Compound; Space group; System; Theory; Surface formation energy [J/m2]
Ag2Al; P4/nmm, no. 129; (100) slab, 5.7 Å film; PET-OMat-S (machine-learned potential); 0.7